DFT results

| Crystal | Space group | Method | Wavenumber of the softest optical mode at Γ across the two spin configurations [cm⁻¹] | Spin-phonon shift Δωs-ph at q = 0 [cm⁻¹] |
|---|---|---|---|---|
| rock-salt MnO | Fm-3m | r²SCAN+U | 256 | 17 |